Crystal; Space group; Case; Theory; Result
CdCl2; -; Br atom occupying a Cl lattice site in a sheet, 1 in 24; rev-vdW-DF2; ionization energy 8.05 eV
InAl3N4; P3m1; -; mBJ; "calculated widest gap near the Fermi level 1.958 eV; calculated gap between filled and empty levels 1.958 eV"
(11-20)-oriented BiP surface; R3m; 10.2 Å film; PBE+D3(BJ); ionization energy 4.32 eV
Li2BiNbO6; R-3; (11-20) surface, 5.1 Å film; HSE06@PBE; ionization energy 7.95 eV